Computed values

r2SCAN+D4 predicts that MoBrCl3 (space group No. 12) (remark: the magnetic order is undecided) has a net spin moment of 0.2 Bohr magnetons per atom.
DFT (r2SCAN) gives the (10-1) surface of Sr3Al3N5 (space group No. 2) an E_surf of 0.9 J m-2.
the RPA on formation and cohesion (on r2SCAN's orbitals) gives α-tin (space group No. 227) (remark: from white Sn) a RPA-calculated E_form of -0.065 eV atom⁻¹. In the lab, it shows a formation enthalpy of -2.09 kJ/mol, or -0.0217 eV/atom (grey tin, 298 K, relative to white tin).
hybrid DFT (HSE06) predicts that CdZn2O3 (space group No. 9) has a volume per atom of 13 Å³ per atom.